We ran r2SCAN + T-matrix and Boltzmann transport on the Fe_i defect in gallium nitride (q = +1, S = 3/2, without phonon–carrier scattering, n_def = 1×10²⁰ cm⁻³) (remark: this method missed its lab check on dopants that give free carriers; the defect's scattering is probably a little low; leaves out scattering by the defect's spin or reorientation) and found that its average rate of phonon scattering by defects at 1 THz from bond-stiffness changes alone is 0.12 ns⁻¹, its average rate of phonon scattering by defects at 1.5 THz from bond-stiffness changes alone is 0.68 ns⁻¹, its average rate of phonon scattering by defects at 2 THz from bond-stiffness changes alone is 2.6 ns⁻¹, its average rate of phonon scattering by defects at 3 THz from bond-stiffness changes alone is 25 ns⁻¹, its average rate of phonon scattering by defects at 4 THz from bond-stiffness changes alone is 120 ns⁻¹ and its average rate of phonon scattering by defects at 6 THz from bond-stiffness changes alone is 93 ns⁻¹.
When the Cu_Zn defect in zinc oxide (q = +1, S = 2/2, without phonon–carrier scattering, n_def = 1×10²⁰ cm⁻³) is calculated with PBEsol (partly with r2SCAN force constants) + T-matrix and Boltzmann transport (remark: the same calculation in r2SCAN missed its lab check on dopants that give free carriers; the defect's scattering is probably a little low; leaves out scattering by the defect's spin or reorientation; the change in the bonds probably reaches beyond the atoms calculated; from a small supercell, whose images affect the defect strongly; the longest shear waves are probably too slow; sensitive to a small gap between the defect's levels), the average rate of phonon scattering by defects at 0.5 THz from bond-stiffness changes alone is 0.053 ns⁻¹ and the average rate of phonon scattering by defects at 1 THz from bond-stiffness changes alone is 0.83 ns⁻¹.
We ran HSE06 (partly with r2SCAN force constants) + T-matrix and Boltzmann transport on the Si_In defect in indium nitride ([defect] = 1×10²⁰ cm⁻³, q = +1, ignoring scattering from mobile carriers) (remark: the same calculation in r2SCAN missed its lab check on dopants that give free carriers; the defect's scattering is probably a little low) and found that its average rate of phonon scattering by defects at 0.5 THz from bond-stiffness changes alone is 0.0094 ns⁻¹, its average rate of phonon scattering by defects at 1 THz from bond-stiffness changes alone is 0.15 ns⁻¹, its average rate of phonon scattering by defects at 1.5 THz from bond-stiffness changes alone is 0.85 ns⁻¹, its average rate of phonon scattering by defects at 2 THz from bond-stiffness changes alone is 3.3 ns⁻¹, its average rate of phonon scattering by defects at 3 THz from bond-stiffness changes alone is 31 ns⁻¹ and its average rate of phonon scattering by defects at 4 THz from bond-stiffness changes alone is 52 ns⁻¹.
When the Ti_Zn defect in rhombohedral indium gallium zinc oxide (space group No. 160) (ordered approximant, net defect charge +2 e, 1×10²⁶ defects/m³, e-ph scattering omitted) is calculated with HSE06 (partly with r2SCAN force constants) + T-matrix and Boltzmann transport (remark: the same calculation in r2SCAN missed its lab check on dopants that give free carriers; the defect's scattering is probably a little low; the real, disordered material conducts heat much less well), the average rate of phonon scattering by defects at 0.5 THz from bond-stiffness changes alone is 0.013 ns⁻¹ and the average rate of phonon scattering by defects at 1 THz from bond-stiffness changes alone is 0.30 ns⁻¹.